crystal	space group	system	method	remark	result
ScAl7N8	Cm	Pd on Sc's site, an ordered alloy	DFT-HSE06	-	distance from the Pd atom to its nearest neighbour, N (charge -1) 2.11 Å; displacement of the Pd atom from the lattice site (charge -1) 0.08 Å; distance from the Pd atom to its nearest neighbour, N (charge -2) 2.14 Å; displacement of the Pd atom from the lattice site (charge -2) 0.39 Å; distance from the Pd atom to its nearest neighbour, N (charge -3) 2.16 Å; displacement of the Pd atom from the lattice site (charge -3) 0.50 Å
Al7BN8	#8	Pd_Al, ordered compound, not a random alloy, Wyckoff site 4b, 4 × N at d_avg = 1.90 Å	DFT-r2SCAN	-	distance from the Pd atom to its nearest neighbour, N (charge +3) 2.05 Å; displacement of the Pd atom from the lattice site (charge +3) 0.33 Å; distance from the Pd atom to its nearest neighbour, N (charge +2) 2.10 Å; displacement of the Pd atom from the lattice site (charge +2) 0.36 Å; distance from the Pd atom to its nearest neighbour, N (charge +1) 2.03 Å; displacement of the Pd atom from the lattice site (charge +1) 0.29 Å
Si2CN4	#41	Pd_C	DD-RSH-CAM	this charge state isn't settled	distance from the Pd atom to its nearest neighbour, N (charge -1) 1.82 Å; displacement of the Pd atom from the lattice site (charge -1) 0.65 Å; distance from the Pd atom to its nearest neighbour, N (charge -2) 1.81 Å; displacement of the Pd atom from the lattice site (charge -2) 0.63 Å; distance from the Pd atom to its nearest neighbour, N (charge -3) 2.04 Å; displacement of the Pd atom from the lattice site (charge -3) 0.86 Å